Simulation summary

With DFT-r2SCAN, we obtain for an O atom (bonded to 1 In and 2 Ga; 3.76 Å from the defect) at an O vacancy holding two H (charge +2; as one H on metal and a hydroxyl; the missing O was bonded to 4 Ga; nearest metals Ga at 1.8 Å, Ga at 2.0 Å, Ga at 2.2 Å, Ga at 2.2 Å and Ga at 3.3 Å) in amorphous ternary oxide containing indium and gallium in a mole ratio of 1 to 2 (remark: such values missed their lab check; a learned potential made the glass) a quadrupole coupling C_Q of ¹⁷O of 5.16 MHz and a field-gradient asymmetry η of 0.33.

With r²SCAN on r²SCAN+rVV10 geometries, we obtain for WS2 (2H polytype, P63/mmc) containing 7.7×10²⁰ Br atoms per cm³ on 2.08% of its S lattice sites (bulk layered compound, periodic impurities in the neutral charge state, lattice vectors from r2SCAN+rVV10 before doping, SOC off) (remark: not checked against measurements; its carriers are neither clearly free nor bound) a shift on doping of the fourth-lowest level into which the conduction band edge splits of 0.008 eV and a spectral weight of the fourth-lowest level into which the conduction band edge splits of 24 %.

Calculations on L10 TiGa [P4/mmm] ((001) top surface, current along [100], single crystal with fully diffuse surfaces) with r²SCAN + a Boltzmann size-effect model (remark: not checked against measurements; its bulk resistivity comes from a calculation that missed its lab check) yield a square-wire resistivity at 295 K (5 nm wide) of 21.3 μΩ cm, a square-wire resistivity at 295 K (10 nm wide) of 16.7 μΩ cm and a square-wire resistivity at 295 K (20 nm wide) of 14.3 μΩ cm.

With harmonic transition-state theory on rev-vdW-DF2, we obtain for the reaction Ru(Me-amd)2(CO)2* → Ru(Me-amd)(CO)2* + Me-amd* on Ru(10-11) (Me-amd: N,N'-dimethylacetamidinate) (remark: this method missed its lab check on barriers; a lower path, on which other bonds change too, may exist) a log10 of the forward rate constant in s⁻¹ (200 °C) of 11.0, a log10 of the forward rate constant in s⁻¹ (300 °C) of 11.4, a log10 of the forward rate constant in s⁻¹ (400 °C) of 11.7, a log10 of the backward rate constant in s⁻¹ (300 °C, per site at unit coverages) of 0.1 and a log10 of the reaction probability per collision from the gas (300 °C) of 0.0.

With r²SCAN+rVV10, we obtain for aluminum and vanadium co-doped HfO2, monoclinic P21/c polymorph, 3.12% and 3.12% of cation sites respectively (cell and ions relaxed to zero stress, single Hf30AlVO64 SQS cell) a density of 9.845 g/cm³ and an effective polar phonon frequency of 335 cm-1.

Calculations on the O-site N dopant in amorphous InGaZnO (In/Ga/Zn = 1/1/2) (where the host O had bonds of 1.88 Å to Ga and 2.02, 2.07 and 2.08 Å to Zn, Fermi level at the bottom of the conduction band, with respect to 1/2 N2 and 1/2 O2) with DFT-HSE06 (remark: a learned potential made the glass; not checked against measurements, and a related check on crystals missed; one site in one model; may include the glass's own relaxation; includes a lasting rearrangement of the glass) yield a formation energy (charge -1) of 3.07 eV.

Calculations on the reaction WO2F* → WO2* + F* on Si-terminated tetragonal WSi2(112) with harmonic transition-state theory on r²SCAN+rVV10//rev-vdW-DF2 (remark: the same calculation in rev-vdW-DF2 missed its lab check on barriers; the surface itself rearranges) yield a log10 of the backward rate constant in s⁻¹ (300 °C, per site at unit coverages) of 1.9.

Calculations on an ordered alloy with S on 1 of 8 N sites in AlN [P63mc] (wurtzite structure, neutral Al8N7S cell of symmetry P3m1, in tension along [0001], other stresses relaxed) with DFT-r2SCAN (remark: run without spin, though a magnetic state lies lower at the highest stress) yield a distance between the Al-N neighbours that the load stretches most (at 11.8% tensile strain) of 2.325 Å, a distance between the Al-N neighbours that the load stretches most (at 12.5% tensile strain) of 2.402 Å, a distance between the Al-N neighbours that the load stretches most (at 13.1% tensile strain) of 2.571 Å and a distance between the Al-N neighbours that the load stretches most (at 15% tensile strain) of 3.952 Å.